r2SCAN predicts that MnLiCl$_{3}$ (space group R$\bar{3}$, no. 148) has a volume of 20.5 Å3/atom.
Meep, on r2SCAN predicts that Bi$_{2}$Pd$_{3}$Sr (space group C2/m, no. 12) has an image contrast of the mask's dense lines of 95.2 % and a two-pitch best-focus delta of the mask of 8.2 nm.
HSE06 predicts that InY$_{3}$N$_{2}$ (space group P6$_{3}$/mmc, no. 194) has a computed bandgap of 0.00 eV.
Boltzmann equation in r2SCAN gives ordered Sc$_{0.25}$Al$_{0.75}$N (space group Cm, no. 8) a relative coherence contribution to the lattice thermal conductivity at 300 K (BTE, r2SCAN) of 0.00 %, a κ$_{L}$,max/κ$_{L}$,min at 300 K (r2SCAN, BTE) of 1.53, a lattice thermal conductivity along the least conductive direction at 300 K (BTE, r2SCAN) of 70.07 W/(m·K), a ⟨Γ/ω⟩ (phonon BTE, r2SCAN, 300 K) of 0.30 %, an average lattice thermal conductivity at 300 K from the Boltzmann transport equation with r2SCAN of 84.59 W/(m·K) and an isotropically averaged lattice contribution to the thermal conductivity for a crystallite size of 20 nm at 300 K (DFT, r2SCAN) of 17.5 W/(m·K).
derived from AMSET without the carriers' screening of phonons (r2SCAN's bands fitted to HSE06's, with spin-orbit coupling), and from the phonons' Boltzmann equation (r2SCAN) predicts that WCaO$_{4}$ (space group I4$_{1}$/a, no. 88) has a maximum n-type thermoelectric figure of merit at 900 K (κ$_{L}$ scaled from 300 K) of 0.098.
HSE06 gives orthorhombic TaNaO$_{3}$ (space group Pnma, no. 62) an electronic part of the relative permittivity (ε$_{el}$) of 4.37, a frequency of the softest optical mode at the Brillouin-zone center of 55 cm-1 and a highest zone-centre vibrational frequency including the LO shift of 966 cm-1.
r2SCAN+rVV10 gives chalcopyrite SnMgP$_{2}$ a r2SCAN phonon thermal conductivity in the a direction at 300 K from Boltzmann transport theory of 17.86 W/(m·K), a lattice thermal conductivity along the b axis at 300 K (BTE, r2SCAN) of 17.86 W/(m·K), a phonon thermal conductivity along the c axis at 300 K from r2SCAN Boltzmann transport calculations of 20.34 W/(m·K), a cutoff MFP giving half of the total lattice thermal conductivity at 300 K by the BTE with the r2SCAN meta-GGA of 240.0 nm, an isotopically pure average lattice thermal conductivity at 300 K (r2SCAN, BTE) of 19.71 W/(m·K) and a four-phonon contribution to the total scattering rate of heat-carrying phonons at 300 K (BTE, r2SCAN) of 8.3 %.
r2SCAN+rVV10 predicts that the (1 1 2) facet of Zr$_{3}$SiO$_{8}$ (space group I$\bar{4}$2m, no. 121) has a surface formation energy of 1.77 J/m2.
r2SCAN+rVV10 gives InAsTe$_{3}$ (space group P2$_{1}$/m, no. 11) a shear modulus of elasticity of 17 GPa and an elastic modulus of 43 GPa.
r2SCAN gives V$_{2}$In$_{2}$O$_{7}$ (space group Fd$\bar{3}$m, no. 227) a formation energy per atom of -2.20 eV per atom.
r2SCAN predicts that SrCaSi (space group Pnma) has a r2SCAN λ$_{ep}$ at 0.05 e⁻/atom doping of 0.19, an ω$_{log}$ (r2SCAN, electron doping of 0.05 e/atom) of 14.0 meV, a r2SCAN superconducting transition temperature from anisotropic theory with 0.05 added electrons per atom of 0.0 K and a T$_{c}$ at 0.05 e/atom electron doping (r2SCAN) of 0.0 K.
r2SCAN predicts that In$_{2}$Mg$_{5}$Sr (space group Immm, no. 71) has a formation energy per atom of -0.22 eV per atom.
r2SCAN+rVV10 predicts that ZnNd$_{4}$Te$_{3}$ (space group Cmmm, no. 65) has a ratio of the second-largest to the largest principal plasma energy of 0.81 and a solar absorptance of a flat surface of 55 %.
strained cells' levels (r2SCAN, without spin-orbit coupling) gives CdSbP (space group C2, no. 5) (temperature: 600, bands: hse06, carriers: electrons, doping: 19) a CBM deformation potential E$_{def}$ of 3.6 eV.
r2SCAN gives InNi$_{6}$Y$_{12}$ (space group Im$\bar{3}$, no. 204) a volume of 24.3 Å3/atom.
r2SCAN gives the (3 1 0) facet of Cu$_{3}$Dy$_{3}$Sb$_{4}$ (space group I$\bar{4}$3d, no. 220) a surface formation energy of 1.10 J/m2.
phonons at Γ and the response to a field (r2SCAN+rVV10) predicts that SbAs$_{3}$Se$_{6}$ (space group P2$_{1}$/m, no. 11) has an ε$_{s}$ (AMSET input) of 70.3 and an effective PO phonon energy ħω_PO of 15 meV.
r2SCAN, from the Fermi surface gives ZnSc$_{2}$N (space group Cmcm, no. 63) a mean plasma frequency of 2.88 eV.
HSE06, on the structure from r2SCANh, of the electrons alone, at long wavelengths predicts that In$_{4}$Sc$_{2}$O$_{9}$ (space group P$\bar{3}$c1, no. 165) has a refractive index n (HSE06) of 2.012 and an optical birefringence from the HSE06 hybrid functional of 0.054.
r2SCAN, Reuss's bound at 300 K predicts that Ti$_{4}$LaS$_{8}$ (space group R$\bar{3}$m, no. 166) has a Reuss bulk modulus K$_{R}$ at 300 K (r2SCAN) of 56.1 GPa.
G0W0@HSE06 with spin-orbit coupling predicts that ZrSiSe (space group P4/nmm, no. 129) has a G0W0 class margin of 2.42 eV.
HSE06 predicts that CuLa$_{4}$LiO$_{8}$ (space group Cmmm, no. 65) has a formation energy per atom of -2.84 eV per atom.
r2SCAN, from the optical spectrum gives CoCuAl3 (space group P3m1) (wavelength: 633, thickness: 10) an ω$_{p}$,intra of 4.74 eV.
r2SCAN predicts that Al$_{4}$Ir$_{2}$Mn (space group R$\bar{3}$m, no. 166) has a density of 8.71 g/cm^3, an energy relative to competing phases of -63 meV per atom, a cohesive energy of the solid of 5.40 eV per atom and a D(E$_{F}$) of 0.26 per eV per atom.